Relaxed structures from a DFT study of the etch step (*Ge)2GeF2 + H(g) → (*Ge)GeHF2 + *Ge• (H• breaking the Ge-Ge back bond; once the site has reacted with 1 F2) on Ge(100)-(2×1), with one F on each dimer atom

They can include metastable forms, forms that only their symmetry keeps from distorting, and reference structures, such as a clean host or a free molecule. Many lattices were held, and may come from another functional. Learned potentials proposed many of the starting structures, and made any amorphous part.

A slab (10 F, 56 Ge and 17 H atoms, net moment 1 μB), relaxed in r2SCAN+rVV10 with the first 32 atoms held:
83
Lattice="11.3135 0 0 0 11.3135 0 0 0 25" pbc="T T F"
H 3.677 0.849 6.007
H 9.331 0.846 6
H 4.808 1.98 6.007
H 10.467 1.982 6
H 0.846 3.674 6
H 6.505 3.677 6.007
H 1.982 4.811 6
H 7.637 4.808 6.007
H 3.674 6.503 6
H 9.334 6.505 6.007
H 4.811 7.639 6
H 10.465 7.637 6.007
H 0.849 9.334 6.007
H 6.503 9.331 6
H 1.98 10.465 6.007
H 7.639 10.467 6
Ge 2.828 0 6.937
Ge 8.485 0 6.937
Ge 0 2.828 6.937
Ge 5.657 2.828 6.937
Ge 2.828 5.657 6.937
Ge 8.485 5.657 6.937
Ge 0 8.485 6.937
Ge 5.657 8.485 6.937
Ge 1.414 1.414 8.352
Ge 7.071 1.414 8.352
Ge 4.243 4.243 8.352
Ge 9.899 4.243 8.352
Ge 1.414 7.071 8.352
Ge 7.071 7.071 8.352
Ge 4.243 9.899 8.352
Ge 9.899 9.899 8.352
Ge 5.659 0.008 9.78
Ge 11.3 0.011 9.765
Ge 2.824 2.845 9.768
Ge 8.513 2.797 9.755
Ge 0.012 5.64 9.757
Ge 5.63 5.68 9.764
Ge 2.844 8.466 9.768
Ge 8.467 8.495 9.762
Ge 7.103 4.259 11.08
Ge 9.91 7.077 11.12
Ge 1.418 9.902 11.123
Ge 9.901 1.401 11.245
Ge 4.26 1.465 11.177
Ge 1.414 4.24 11.217
Ge 7.052 9.882 11.217
Ge 4.228 7.068 11.253
Ge 2.832 0.005 12.516
Ge 5.75 2.895 12.55
Ge 8.479 5.648 12.499
Ge 0.007 8.479 12.52
Ge 0.022 2.822 12.675
Ge 2.794 5.646 12.691
Ge 5.666 8.463 12.695
Ge 8.481 11.262 12.665
Ge 1.414 1.323 14.05
Ge 7.018 1.385 14.008
Ge 4.269 4.198 14.023
Ge 9.905 4.317 13.988
Ge 7.06 6.932 14.014
Ge 9.906 9.801 14.043
Ge 4.181 9.912 14.029
Ge 1.356 7.108 14.073
Ge 3.341 2.262 15.206
Ge 5.118 0.483 15.251
Ge 8.382 2.935 15.276
Ge 10.774 6.183 15.308
Ge 8.928 7.899 15.265
Ge 2.3 8.999 15.293
Ge 0.479 10.748 15.292
F 4.796 7.202 15.653
F 7.25 4.001 16.108
Ge 4.477 5.514 16.069
F 2.746 5.673 16.289
F 9.235 2.119 16.544
F 5.571 0.121 16.893
F 3.112 2.815 16.853
F 11.111 5.706 16.943
F 8.527 8.377 16.891
F 0.103 11.183 16.932
F 2.674 8.675 16.959
H 5.144 5.249 17.405

A slab (10 F, 56 Ge and 17 H atoms, net moment 1 μB), relaxed in r2SCAN+rVV10 with the first 32 atoms held:
83
Lattice="11.3135 0 0 0 11.3135 0 0 0 25" pbc="T T F"
H 3.677 0.849 6.007
H 9.331 0.846 6
H 4.808 1.98 6.007
H 10.467 1.982 6
H 0.846 3.674 6
H 6.505 3.677 6.007
H 1.982 4.811 6
H 7.637 4.808 6.007
H 3.674 6.503 6
H 9.334 6.505 6.007
H 4.811 7.639 6
H 10.465 7.637 6.007
H 0.849 9.334 6.007
H 6.503 9.331 6
H 1.98 10.465 6.007
H 7.639 10.467 6
Ge 2.828 0 6.937
Ge 8.485 0 6.937
Ge 0 2.828 6.937
Ge 5.657 2.828 6.937
Ge 2.828 5.657 6.937
Ge 8.485 5.657 6.937
Ge 0 8.485 6.937
Ge 5.657 8.485 6.937
Ge 1.414 1.414 8.352
Ge 7.071 1.414 8.352
Ge 4.243 4.243 8.352
Ge 9.899 4.243 8.352
Ge 1.414 7.071 8.352
Ge 7.071 7.071 8.352
Ge 4.243 9.899 8.352
Ge 9.899 9.899 8.352
Ge 11.293 0.021 9.768
Ge 2.821 2.844 9.76
Ge 8.512 2.802 9.769
Ge 0.008 5.643 9.763
Ge 5.635 5.679 9.772
Ge 2.85 8.463 9.771
Ge 8.471 8.491 9.76
Ge 5.67 11.306 9.763
Ge 4.257 1.434 11.147
Ge 7.076 4.238 11.122
Ge 9.881 7.054 11.148
Ge 1.414 9.901 11.126
Ge 1.42 4.245 11.22
Ge 7.069 9.893 11.218
Ge 9.904 1.411 11.275
Ge 4.24 7.073 11.275
Ge 2.832 0.007 12.513
Ge 5.686 2.853 12.547
Ge 11.308 8.482 12.511
Ge 8.464 5.625 12.551
Ge 0.032 2.85 12.7
Ge 2.809 5.635 12.708
Ge 5.68 8.504 12.706
Ge 8.467 11.28 12.694
Ge 1.457 1.363 14.049
Ge 7.008 1.415 14.027
Ge 4.291 4.201 14.04
Ge 9.898 4.306 14.037
Ge 7.113 7.022 14.038
Ge 1.376 7.133 14.044
Ge 4.184 9.938 14.043
Ge 9.956 9.859 14.048
F 9.848 1.462 15.214
F 4.265 7.048 15.239
Ge 5.121 0.513 15.289
Ge 3.351 2.311 15.28
Ge 8.535 2.773 15.334
Ge 10.8 6.199 15.293
Ge 8.999 7.967 15.278
Ge 2.303 9.013 15.306
Ge 0.517 10.801 15.309
F 7.115 4.198 15.392
Ge 5.569 5.744 15.404
F 5.587 0.067 16.903
F 2.935 2.792 16.9
H 5.648 5.666 16.917
F 11.246 5.739 16.909
F 8.512 8.387 16.895
F 2.666 8.648 16.962
F 0.157 11.161 16.965
F 8.52 2.774 17.052

A slab (10 F, 56 Ge and 17 H atoms, net moment 1 μB), relaxed in r2SCAN+rVV10 with the first 32 atoms held:
83
Lattice="11.3135 0 0 0 11.3135 0 0 0 27.5" pbc="T T F"
H 3.677 0.849 6.007
H 9.331 0.846 6
H 4.808 1.98 6.007
H 10.467 1.982 6
H 0.846 3.674 6
H 6.505 3.677 6.007
H 1.982 4.811 6
H 7.637 4.808 6.007
H 3.674 6.503 6
H 9.334 6.505 6.007
H 4.811 7.639 6
H 10.465 7.637 6.007
H 0.849 9.334 6.007
H 6.503 9.331 6
H 1.98 10.465 6.007
H 7.639 10.467 6
Ge 2.828 0 6.937
Ge 8.485 0 6.937
Ge 0 2.828 6.937
Ge 5.657 2.828 6.937
Ge 2.828 5.657 6.937
Ge 8.485 5.657 6.937
Ge 0 8.485 6.937
Ge 5.657 8.485 6.937
Ge 1.414 1.414 8.352
Ge 7.071 1.414 8.352
Ge 4.243 4.243 8.352
Ge 9.899 4.243 8.352
Ge 1.414 7.071 8.352
Ge 7.071 7.071 8.352
Ge 4.243 9.899 8.352
Ge 9.899 9.899 8.352
Ge 5.66 0.008 9.779
Ge 11.299 0.012 9.764
Ge 2.824 2.844 9.768
Ge 8.513 2.798 9.753
Ge 0.011 5.641 9.756
Ge 5.631 5.679 9.764
Ge 2.843 8.468 9.766
Ge 8.469 8.494 9.762
Ge 7.106 4.261 11.08
Ge 9.909 7.077 11.12
Ge 1.418 9.902 11.12
Ge 9.901 1.404 11.245
Ge 4.26 1.464 11.177
Ge 1.412 4.24 11.215
Ge 7.055 9.883 11.216
Ge 4.229 7.069 11.25
Ge 2.83 0.005 12.514
Ge 5.752 2.895 12.547
Ge 8.479 5.648 12.503
Ge 0.007 8.478 12.518
Ge 0.021 2.824 12.676
Ge 2.793 5.646 12.686
Ge 5.667 8.462 12.694
Ge 8.479 11.266 12.664
Ge 1.412 1.323 14.05
Ge 7.018 1.388 14.01
Ge 4.269 4.199 14.017
Ge 9.905 4.32 13.991
Ge 7.064 6.938 14.016
Ge 9.907 9.804 14.038
Ge 4.182 9.912 14.025
Ge 1.358 7.108 14.07
Ge 5.117 0.483 15.249
Ge 3.343 2.262 15.199
Ge 8.383 2.936 15.279
Ge 10.779 6.183 15.312
Ge 8.937 7.902 15.265
Ge 2.301 8.999 15.292
Ge 0.481 10.747 15.29
F 4.773 7.201 15.651
F 7.255 3.994 16.124
Ge 4.457 5.512 16.066
F 2.725 5.664 16.281
F 9.248 2.108 16.533
F 3.121 2.82 16.846
F 5.568 0.121 16.891
F 11.109 5.71 16.95
F 8.534 8.387 16.888
F 0.108 11.182 16.931
F 2.668 8.672 16.959
H 5.118 5.251 17.406

A slab (10 F, 56 Ge and 17 H atoms, net moment 1 μB), relaxed in r2SCAN+rVV10 with the first 32 atoms held:
83
Lattice="11.3135 0 0 0 11.3135 0 0 0 27.5" pbc="T T F"
H 3.677 0.849 6.007
H 9.331 0.846 6
H 4.808 1.98 6.007
H 10.467 1.982 6
H 0.846 3.674 6
H 6.505 3.677 6.007
H 1.982 4.811 6
H 7.637 4.808 6.007
H 3.674 6.503 6
H 9.334 6.505 6.007
H 4.811 7.639 6
H 10.465 7.637 6.007
H 0.849 9.334 6.007
H 6.503 9.331 6
H 1.98 10.465 6.007
H 7.639 10.467 6
Ge 2.828 0 6.937
Ge 8.485 0 6.937
Ge 0 2.828 6.937
Ge 5.657 2.828 6.937
Ge 2.828 5.657 6.937
Ge 8.485 5.657 6.937
Ge 0 8.485 6.937
Ge 5.657 8.485 6.937
Ge 1.414 1.414 8.352
Ge 7.071 1.414 8.352
Ge 4.243 4.243 8.352
Ge 9.899 4.243 8.352
Ge 1.414 7.071 8.352
Ge 7.071 7.071 8.352
Ge 4.243 9.899 8.352
Ge 9.899 9.899 8.352
Ge 5.663 0.009 9.763
Ge 11.293 0.019 9.769
Ge 2.826 2.84 9.77
Ge 8.51 2.798 9.758
Ge 0.02 5.635 9.758
Ge 5.633 5.678 9.765
Ge 2.84 8.466 9.762
Ge 8.471 8.491 9.765
Ge 7.089 4.247 11.09
Ge 9.903 7.055 11.121
Ge 1.413 9.897 11.113
Ge 4.262 1.443 11.164
Ge 1.421 4.235 11.227
Ge 4.235 7.076 11.246
Ge 7.07 9.912 11.203
Ge 9.895 1.413 11.259
Ge 5.72 2.877 12.546
Ge 8.469 5.633 12.508
Ge 11.301 8.484 12.502
Ge 2.83 11.307 12.504
Ge 0.009 2.84 12.69
Ge 2.802 5.661 12.692
Ge 5.659 8.514 12.657
Ge 8.468 11.285 12.69
Ge 7.087 7.019 13.945
Ge 1.39 1.295 14.018
Ge 6.986 1.413 14.042
Ge 4.225 4.151 14.015
Ge 9.88 4.324 14.031
Ge 1.343 7.115 14.038
Ge 9.915 9.815 14.045
Ge 4.182 9.919 14.03
Ge 3.269 2.242 15.206
Ge 5.085 0.496 15.276
Ge 8.619 2.687 15.324
Ge 10.771 6.201 15.304
Ge 8.932 7.929 15.255
Ge 2.301 8.984 15.269
Ge 0.494 10.732 15.289
F 9.874 1.437 15.459
F 6.973 5.013 15.861
F 4.928 6.891 15.92
Ge 5.211 5.163 16.002
F 2.928 2.833 16.821
F 5.522 0.129 16.92
F 11.232 5.73 16.916
F 8.488 8.391 16.873
F 2.691 8.573 16.914
F 8.273 2.935 16.994
F 0.215 11.087 16.965
H 4.904 4.742 17.431

A slab (10 F, 56 Ge and 17 H atoms, net moment 1 μB), relaxed in r2SCAN+rVV10 with the first 32 atoms held:
83
Lattice="11.3135 0 0 0 11.3135 0 0 0 27.5" pbc="T T F"
H 3.677 0.849 6.007
H 9.331 0.846 6
H 4.808 1.98 6.007
H 10.467 1.982 6
H 0.846 3.674 6
H 6.505 3.677 6.007
H 1.982 4.811 6
H 7.637 4.808 6.007
H 3.674 6.503 6
H 9.334 6.505 6.007
H 4.811 7.639 6
H 10.465 7.637 6.007
H 0.849 9.334 6.007
H 6.503 9.331 6
H 1.98 10.465 6.007
H 7.639 10.467 6
Ge 2.828 0 6.937
Ge 8.485 0 6.937
Ge 0 2.828 6.937
Ge 5.657 2.828 6.937
Ge 2.828 5.657 6.937
Ge 8.485 5.657 6.937
Ge 0 8.485 6.937
Ge 5.657 8.485 6.937
Ge 1.414 1.414 8.352
Ge 7.071 1.414 8.352
Ge 4.243 4.243 8.352
Ge 9.899 4.243 8.352
Ge 1.414 7.071 8.352
Ge 7.071 7.071 8.352
Ge 4.243 9.899 8.352
Ge 9.899 9.899 8.352
Ge 11.294 0.021 9.769
Ge 2.823 2.842 9.765
Ge 8.516 2.803 9.758
Ge 5.636 5.681 9.764
Ge 11.304 5.65 9.763
Ge 2.847 8.474 9.762
Ge 8.473 8.487 9.77
Ge 5.679 11.292 9.759
Ge 4.259 1.41 11.12
Ge 7.068 4.226 11.09
Ge 1.417 9.901 11.113
Ge 1.402 4.245 11.203
Ge 4.237 7.078 11.246
Ge 9.871 7.053 11.164
Ge 7.081 9.893 11.229
Ge 9.901 1.419 11.26
Ge 2.83 0.015 12.501
Ge 5.68 2.847 12.505
Ge 8.436 5.595 12.547
Ge 0.006 8.485 12.504
Ge 0.028 2.847 12.691
Ge 2.8 5.654 12.657
Ge 5.653 8.511 12.692
Ge 8.475 11.306 12.691
Ge 4.299 4.232 13.945
Ge 1.501 1.402 14.044
Ge 6.988 1.436 14.029
Ge 9.901 4.329 14.045
Ge 1.395 7.133 14.029
Ge 7.16 7.086 14.019
Ge 10.019 9.925 14.021
Ge 4.2 9.972 14.035
Ge 9.07 8.046 15.208
Ge 5.113 0.544 15.303
Ge 3.387 2.387 15.253
Ge 8.627 2.693 15.323
Ge 10.818 6.232 15.277
Ge 2.332 9.014 15.268
Ge 0.585 10.823 15.288
F 9.88 1.438 15.445
F 6.302 4.335 15.874
F 4.417 6.38 15.929
Ge 6.145 6.097 16.006
F 8.484 8.392 16.823
F 5.589 0.086 16.913
F 2.927 2.829 16.873
F 11.189 5.797 16.921
F 2.745 8.625 16.912
F 8.385 3.024 16.997
F 0.234 11.105 16.965
H 6.57 6.411 17.432

A slab (10 F, 56 Ge and 17 H atoms, net moment 1 μB), relaxed in r2SCAN+rVV10 with the first 32 atoms held:
83
Lattice="11.3135 0 0 0 11.3135 0 0 0 27.5" pbc="T T F"
H 3.677 0.848 6.007
H 9.331 0.846 6
H 4.808 1.98 6.007
H 10.467 1.982 6
H 0.846 3.674 6
H 6.505 3.677 6.007
H 1.982 4.811 6
H 7.637 4.808 6.007
H 3.674 6.503 6
H 9.334 6.505 6.007
H 4.811 7.639 6
H 10.465 7.637 6.007
H 0.848 9.334 6.007
H 6.503 9.331 6
H 1.98 10.465 6.007
H 7.639 10.467 6
Ge 2.828 0 6.937
Ge 8.485 0 6.937
Ge 0 2.828 6.937
Ge 5.657 2.828 6.937
Ge 2.828 5.657 6.937
Ge 8.485 5.657 6.937
Ge 0 8.485 6.937
Ge 5.657 8.485 6.937
Ge 1.414 1.414 8.352
Ge 7.071 1.414 8.352
Ge 4.243 4.243 8.352
Ge 9.899 4.243 8.352
Ge 1.414 7.071 8.352
Ge 7.071 7.071 8.352
Ge 4.243 9.899 8.352
Ge 9.899 9.899 8.352
Ge 11.302 0.013 9.764
Ge 2.82 2.844 9.764
Ge 8.517 2.801 9.753
Ge 5.635 5.682 9.765
Ge 11.305 5.654 9.78
Ge 2.846 8.47 9.765
Ge 8.471 8.489 9.77
Ge 5.674 11.303 9.758
Ge 4.238 1.404 11.123
Ge 7.056 4.209 11.082
Ge 1.414 9.895 11.121
Ge 9.912 1.416 11.243
Ge 1.43 4.259 11.219
Ge 9.853 7.054 11.181
Ge 7.075 9.902 11.219
Ge 4.245 7.087 11.251
Ge 5.668 2.835 12.504
Ge 0.001 8.483 12.518
Ge 2.84 11.3 12.519
Ge 8.423 5.562 12.552
Ge 0.047 2.833 12.669
Ge 2.849 5.652 12.695
Ge 5.669 8.519 12.689
Ge 8.495 11.296 12.675
Ge 1.518 1.406 14.037
Ge 6.995 1.405 13.993
Ge 4.378 4.257 14.013
Ge 9.924 4.294 14.021
Ge 7.121 7.049 14.018
Ge 1.402 7.131 14.036
Ge 10.002 9.91 14.046
Ge 4.209 9.952 14.075
Ge 9.054 7.989 15.196
Ge 5.129 0.536 15.312
Ge 3.417 2.385 15.264
Ge 8.343 2.958 15.284
Ge 10.822 6.203 15.254
Ge 2.322 9.009 15.302
Ge 0.58 10.835 15.292
F 4.146 6.468 15.693
F 7.242 4.114 16.039
Ge 5.831 6.838 16.078
F 5.629 8.568 16.277
F 9.102 2.16 16.62
F 8.491 8.214 16.842
F 5.611 0.205 16.948
F 2.934 2.787 16.887
F 11.175 5.76 16.9
F 0.128 11.223 16.925
F 2.646 8.634 16.967
H 6.134 6.21 17.425

A slab (10 F, 56 Ge and 17 H atoms, net moment 1 μB), relaxed in r2SCAN+rVV10 with the first 32 atoms held:
83
Lattice="11.3135 0 0 0 11.3135 0 0 0 27.5" pbc="T T F"
H 3.677 0.849 6.007
H 9.331 0.846 6
H 4.808 1.98 6.007
H 10.467 1.982 6
H 0.846 3.674 6
H 6.505 3.677 6.007
H 1.982 4.811 6
H 7.637 4.808 6.007
H 3.674 6.503 6
H 9.334 6.505 6.007
H 4.811 7.639 6
H 10.465 7.637 6.007
H 0.849 9.334 6.007
H 6.503 9.331 6
H 1.98 10.465 6.007
H 7.639 10.467 6
Ge 2.828 0 6.937
Ge 8.485 0 6.937
Ge 0 2.828 6.937
Ge 5.657 2.828 6.937
Ge 2.828 5.657 6.937
Ge 8.485 5.657 6.937
Ge 0 8.485 6.937
Ge 5.657 8.485 6.937
Ge 1.414 1.414 8.352
Ge 7.071 1.414 8.352
Ge 4.243 4.243 8.352
Ge 9.899 4.243 8.352
Ge 1.414 7.071 8.352
Ge 7.071 7.071 8.352
Ge 4.243 9.899 8.352
Ge 9.899 9.899 8.352
Ge 5.659 0.009 9.779
Ge 11.299 0.012 9.764
Ge 2.823 2.844 9.768
Ge 8.513 2.797 9.753
Ge 0.01 5.642 9.757
Ge 5.631 5.679 9.764
Ge 2.843 8.467 9.766
Ge 8.468 8.494 9.763
Ge 7.106 4.259 11.081
Ge 9.907 7.076 11.122
Ge 1.416 9.901 11.12
Ge 9.9 1.403 11.245
Ge 4.26 1.465 11.177
Ge 1.41 4.24 11.216
Ge 7.052 9.883 11.217
Ge 4.228 7.068 11.251
Ge 2.83 0.004 12.512
Ge 5.751 2.896 12.549
Ge 8.477 5.649 12.504
Ge 0.004 8.479 12.518
Ge 0.019 2.823 12.677
Ge 2.791 5.647 12.686
Ge 5.666 8.462 12.694
Ge 8.478 11.266 12.666
Ge 1.412 1.321 14.046
Ge 7.016 1.389 14.013
Ge 4.266 4.201 14.018
Ge 9.904 4.318 13.995
Ge 7.056 6.932 14.018
Ge 9.903 9.802 14.041
Ge 4.179 9.912 14.024
Ge 1.355 7.109 14.07
Ge 5.115 0.481 15.248
Ge 3.34 2.262 15.197
Ge 8.367 2.947 15.283
Ge 10.776 6.184 15.312
Ge 8.928 7.898 15.267
Ge 2.3 8.998 15.292
Ge 0.479 10.745 15.288
F 4.777 7.193 15.664
F 7.223 4.025 16.084
Ge 4.438 5.508 16.074
F 2.706 5.675 16.274
F 9.197 2.151 16.579
F 3.113 2.824 16.843
F 5.568 0.117 16.888
F 11.11 5.71 16.949
F 8.525 8.379 16.891
F 0.102 11.188 16.926
F 2.672 8.675 16.959
H 5.086 5.235 17.418

A slab (10 F, 56 Ge and 17 H atoms, net moment 1 μB), relaxed in r2SCAN+rVV10 with the first 32 atoms held:
83
Lattice="11.3135 0 0 0 11.3135 0 0 0 27.5" pbc="T T F"
H 3.677 0.849 6.007
H 9.331 0.846 6
H 4.808 1.98 6.007
H 10.467 1.982 6
H 0.846 3.674 6
H 6.505 3.677 6.007
H 1.982 4.811 6
H 7.637 4.808 6.007
H 3.674 6.503 6
H 9.334 6.505 6.007
H 4.811 7.639 6
H 10.465 7.637 6.007
H 0.849 9.334 6.007
H 6.503 9.331 6
H 1.98 10.465 6.007
H 7.639 10.467 6
Ge 2.828 0 6.937
Ge 8.485 0 6.937
Ge 0 2.828 6.937
Ge 5.657 2.828 6.937
Ge 2.828 5.657 6.937
Ge 8.485 5.657 6.937
Ge 0 8.485 6.937
Ge 5.657 8.485 6.937
Ge 1.414 1.414 8.352
Ge 7.071 1.414 8.352
Ge 4.243 4.243 8.352
Ge 9.899 4.243 8.352
Ge 1.414 7.071 8.352
Ge 7.071 7.071 8.352
Ge 4.243 9.899 8.352
Ge 9.899 9.899 8.352
Ge 5.662 0.011 9.767
Ge 11.294 0.018 9.768
Ge 2.826 2.841 9.77
Ge 8.51 2.797 9.758
Ge 0.019 5.636 9.757
Ge 5.632 5.679 9.764
Ge 2.841 8.466 9.763
Ge 8.47 8.493 9.764
Ge 7.09 4.249 11.088
Ge 9.906 7.062 11.118
Ge 1.415 9.899 11.114
Ge 4.26 1.449 11.169
Ge 1.417 4.234 11.224
Ge 4.236 7.075 11.249
Ge 7.066 9.909 11.205
Ge 9.895 1.41 11.258
Ge 8.472 5.638 12.5
Ge 11.301 8.489 12.504
Ge 2.83 11.309 12.508
Ge 5.723 2.886 12.551
Ge 0.01 2.836 12.688
Ge 2.798 5.656 12.687
Ge 5.663 8.508 12.663
Ge 8.467 11.283 12.689
Ge 1.392 1.297 14.025
Ge 6.987 1.412 14.04
Ge 4.222 4.159 14.021
Ge 9.881 4.327 14.021
Ge 7.093 7.011 13.95
Ge 1.345 7.117 14.033
Ge 9.915 9.816 14.05
Ge 4.183 9.916 14.031
Ge 3.276 2.242 15.209
Ge 5.088 0.493 15.275
Ge 8.611 2.7 15.318
Ge 10.777 6.198 15.3
Ge 8.936 7.926 15.26
Ge 2.302 8.982 15.273
Ge 0.496 10.732 15.293
F 9.864 1.459 15.499
F 4.77 7.024 15.723
Ge 5.051 5.31 16.004
F 6.807 5.178 16.064
F 2.938 2.825 16.828
F 5.528 0.124 16.918
F 11.25 5.715 16.905
F 8.494 8.394 16.877
F 2.669 8.578 16.925
F 8.232 3.011 16.97
F 0.214 11.087 16.969
H 4.564 5.032 17.417
